Task: estimate the ωB97M-V without VV10//ωB97X-D3(BJ) result for gaseous SiH2(NMe2)2 (name: bis(dimethylamino)silane).
Answer: dipole moment 0.88 D

Task: estimate the LAK on r2SCAN geometries result for an O atom (bonded to 4 In; 3.11 Å from the defect) at an O vacancy holding one H (charge +1; as H on metal; the missing O was bonded to 4 In; nearest metals In at 2.1 Å, In at 2.2 Å, In at 2.3 Å, In at 2.6 Å and In at 3.5 Å) in amorphous In-Ga-Zn oxide (In:Ga:Zn = 10:1:1) (remark: such values missed their lab check; a learned potential made the glass).
Answer: C_Q(¹⁷O) -2.33 MHz

Task: estimate the PBEsol on rescaled r2SCAN geometries result for a free-standing 0.94 nm thick (10-10) film of Ru (space group P6$_{3}$/mmc) (8 atomic layers, both surfaces Ru-terminated and cleaved 0.78 Å above the next layer, T = 300 K, transport along [0001]) (remark: not checked against measurements; functionals differ widely on its moments).
Answer: width-normalized ballistic conductance 15.5 G₀/nm, Sharvin conductance per unit area 1.29 ×10¹⁵ S/m², ratio of ballistic conductance per cross-sectional area to that of the bulk 0.762 and conductivity normalised by its bulk value at the same constant τ 0.414

Task: estimate the HSE06 on r2SCAN geometries result for an O vacancy holding one H (charge 0; as H on metal; the missing O was bonded to 1 In, 1 Ga and 1 Zn; nearest metals In at 1.7 Å, Zn at 2.2 Å, Zn at 3.2 Å, In at 3.4 Å and Ga at 3.4 Å) in InGaZnO$_{4}$ in a low-density amorphous state at 4.75 g/cm³ (remark: not checked against measurements; a learned potential made the glass; this form is never the stable one in HSE06).
Answer: standard deviation of the complete electron paramagnetic resonance line shape from hyperfine coupling to indium, gallium and hydrogen nuclei 597.3 mT, rms width of the whole ESR spectrum from In, Ga and H hyperfine coupling with the dominant nucleus omitted 12.0 mT and spin PR (fraction of the ~170-atom supercell) 0.021

Q: What does collision-limit rate theory on ωB97M-V//ωB97X-D3(BJ) give for the gas-phase protolysis Co(tmeda)Cl2 + HCOOH → Co(tmeda)(HCOO)Cl + HCl (tmeda: tetramethylethylenediamine) (remark: this method missed its lab check on rates; no saddle was found, and the real rate may be far lower; a second search found a slower path, over a saddle)?
A: The upper bound on log10 k$_{HPL}$ at 100 °C (k in cm³/molecule/s) is -14.7, the upper bound on log10 k$_{HPL}$ at 200 °C (k in cm³/molecule/s) is -13.8, the upper bound on log10 k$_{HPL}$ at 300 °C (k in cm³/molecule/s) is -13.2 and the upper bound on log10 k$_{HPL}$ at 400 °C (k in cm³/molecule/s) is -12.8.

Q: What does ωB97M-V//r2SCAN+rVV10 give for the reaction F* + HfCl4 → Cl* + HfFCl3 on Si$_{3}$N$_{4}$ (amorphous, 4.3 F and 4.3 NH per nm² of surface) (1.16 nm² supercell) (remark: not checked against measurements; its edge-sharing tetrahedra may be unusually reactive; one patch of a glass that a learned potential made; the slab has a lower form)?
A: The energy of the adsorbed products relative to the separated reactants is -0.76 eV, the E(separated products) − E(separated reactants) is 0.31 eV and the product desorption energy is 1.08 eV.

Q: What does PBEsol on r2SCAN geometries give for a single Cu impurity atom in amorphous BN with sp² bonding (average of the lowest-energy sites of the cells) (remark: not checked against measurements; the glass is a bond-switching model; the guest binds to a flaw of the glass in some cells; a charge between them is left out, as it didn't stay on the guest)?
A: The ε(+/-) − E$_{v}$ is 1.36 eV.

Task: estimate the RPBE result for sulfur at the [1-10] tilt Σ3 (111) symmetric coincidence-site-lattice grain boundary in BCC Mo (0.69 nm² per solute atom) (remark: the same calculation in r2SCAN missed its lab check).
Answer: solute binding energy at the most stable site relative to a substitutional site in bulk Mo, negative if bound -2.00 eV

Task: estimate the r2SCAN result for a Re substitutional on Sn in rutile SnO$_{2}$ (space group P4$_{2}$/mnm) (charge state +3).
Answer: average Bader charge of 6 O atoms 1.9 Å from the defect center -1.09 e, average Bader charge of 2 Sn atoms 3.2 Å from the defect center 2.56 e, average Bader charge of 4 O atoms 3.6 Å from the defect center -1.26 e and average Bader charge of 3 O atoms 3.7 Å from the defect center -1.25 e

Task: estimate the G0W0 from r2SCAN + r2SCAN relaxation energies result for Pd in an interstitial position in m-HfO$_{2}$ (remark: a lower state may be missing; less sure for a partly filled d or f shell; the host's gap may be too narrow; not converged with the cell's size; not checked against measurements).
Answer: ε(0/2-) − E$_{v}$ 5.16 eV

Task: estimate the HSE06 result for C on Si's site near the interface of nitrided SiO2 on 4H-SiC(11-20) (2.3 Å into the 4H-SiC from interface 2, at a site bonded to 3 C + 1 N) (remark: one site in one model; this method missed its lab check).
Answer: isotropic C-13 hyperfine coupling of the atom with the most spin at charge state -1 125.9 MHz

Task: estimate the RPBE + Boltzmann transport result for breithauptite (NiSb) (space group P63/mmc) (remark: the same calculation in r2SCAN missed its lab check).
Answer: electron mean free path λ along a at 295 K, from the ρλ product and the phonon-limited resistivity 9.44 nm, phonon-limited electron mean free path at 295 K along the c axis, calculated as ρλ divided by the phonon-limited resistivity 7.95 nm, electron mean free path along [100], weighted by contribution to the current, at 295 K 10.1 nm and c-axis electron mean free path at 295 K (current-weighted average) 9.75 nm

Q: What does PBEsol give for t-phase ZrO$_{2}$ (space group P42/nmc) with 6.25 cation% Ge (coherent with the (001) plane of the polar phase at -3% biaxial strain, in its own most stable orientation, one SQS supercell (Zr$_{30}$Ge$_{2}$O$_{64}$)) (remark: not checked against measurements)?
A: The average high-frequency dielectric constant ε$_{∞}$ is 5.47.

Q: What does PBEsol on HSE06 geometries give for a P substitutional on O in zincite (ZnO) (charge 0, spin 1/2, about C1 symmetry, nucleus: O with 4 Zn at 1.96 to 1.99 Å, 3.29 Å from the atom with the most spin)?
A: The isotropic hyperfine parameter a for ¹⁷O is -9.79 MHz, the oxygen-17 anisotropic hyperfine constant b, defined by A∥ = a + 2b is -5.98 MHz, the ¹⁷O NQCC is -0.52 MHz and the net unpaired spin inside the atomic Voronoi polyhedron is 0.037 electrons.

Task: estimate the PBEsol result for Y/Nb co-substituted Pca2₁ ZrO$_{2}$ (Y on 12.5% of cation sites, Nb on 12.5% of cation sites) (stress-free, one Zr$_{24}$Y$_{4}$Nb$_{4}$O$_{64}$ SQS, monodomain, 1 = long axis, 3 = polarization direction with fluorite as the nonpolar reference) (remark: not checked against measurements).
Answer: elastic modulus C11 319 GPa, elastic modulus C22 353 GPa, elastic modulus C33 339 GPa, elastic modulus C23 117 GPa, elastic modulus C13 96 GPa and elastic modulus C12 125 GPa

Task: estimate the r2SCAN+rVV10 result for MoOCl4 adsorbed on a full inhibitor layer of trimethoxy(propyl)silane (bound by Si(nPr)(OMe)3 → SiC5H13O2* + CH2O* + ½ H2; 2.0 per nm²), less one molecule per cell, on clean W(110) (1.48 nm² supercell) (remark: the reference layer relaxed to a lower form).
Answer: d$_{min}$(O_molecule–W_surface) 2.02 Å, d$_{min}$(Mo_molecule–W_surface) 2.55 Å, z-position of the precursor Mo relative to the top heavy atom of the undisturbed layer -3.0 Å and sum of the Bader net atomic charges over the adsorbed molecule -2.42 e